Computed values

Ga3AlP2As2 in Fmm2, +1.8% shear strain between [010] and [001]; WC; total energy per atom referenced to zero strain: 1.277 meV/atom; shearing stress (τ): 1.034 GPa
ordered Ge0.75Si0.25 in Pmma, -3% biaxial strain in the (010) plane; PBEsol; total energy per atom referenced to zero strain: 21.55 meV/atom; mean biaxial stress (tension positive): -5.131 GPa
B2NP in P3m1, +3% biaxial strain in the (10-10) plane; PBEsol; total energy per atom referenced to zero strain: 26.95 meV/atom; mean biaxial stress (tension positive): 15.77 GPa
C54 RuAl2, -0.5% biaxial strain in the (100) plane; MACE-MPA-0 (machine-learned potential); total energy per atom referenced to zero strain: 0.831 meV/atom; mean biaxial stress (tension positive): -1.942 GPa
Be3Zn3S5Se in P3m1, -1% biaxial strain in the (0001) plane; r²SCAN; total energy per atom referenced to zero strain: 1.928 meV/atom; mean biaxial stress (tension positive): -1.797 GPa
CsO in Cmce, +2.25% uniaxial strain along [010], other dimensions held; r²SCAN; total energy per atom referenced to zero strain: 1.660 meV/atom; uniaxial stress (+ tensile, − compressive): 0.882 GPa
α-PbO2 in Pbcn, -1% uniaxial strain along [100]; vdW-DF3-opt2; total energy per atom referenced to zero strain: 0.337 meV/atom; uniaxial stress (+ tensile, − compressive): -0.727 GPa
zinc-blende AlN, +1.5% uniaxial strain along [001]; MEAM (force field); total energy per atom referenced to zero strain: 0.819 meV/atom; uniaxial stress (+ tensile, − compressive): 1.735 GPa